DFT results

Calculations on Li2MnP4O12 (Pnma, no. 62) with r²SCAN+U yield a mean atomic spin moment of manganese including its induced spin density of 5 μB.